Simulation summary

HSE06 predicts that RbReCl4 in Cmcm has a theoretical bandgap energy of 1.64 eV.

r2SCAN predicts that Au3AgSc2 in P4mm has a theoretical bandgap energy of 0.00 eV.

GW (G₀W₀@r²SCAN) predicts that MgCdTe2 in P3m1 has a theoretical bandgap energy of 2.63 eV.

HSE06 gives SrCaFeP2O8 in P-1 a theoretical bandgap energy of 4.04 eV.